Computed values

At the r²SCAN level, orthorhombic NaSCN (Pnma) shows a calculated density of 1.79 g/cm^3, an energy above the lowest-energy combination of other phases of 60 meV atom⁻¹ and a cohesive energy (E$_{coh}$) of 4.56 eV/atom. In the lab, it shows a density of 1.73 g/cm³ (rhombic, 293 K).